Simulation summary

| Crystal | Case | Method | TS distance between the Cl and H atoms that become bonded [Å] | TS bond length of the Ge–H bond that is cleaved [Å] | TS bond length of the Ge–Cl bond that is cleaved [Å] | Lower bound on the TS imaginary frequency [cm⁻¹] |
|---|---|---|---|---|---|---|
| otherwise adsorbate-free Si(111)-2×2 with adatoms | reaction Cl* + H* → HCl(g) (recombinative desorption) at an adatom and the nearest rest atom (Ge-Cl and Ge-H), 1.54 nm² simulation cell | r2SCAN+rVV10 | 1.52 | 1.86 | 2.85 | 221 |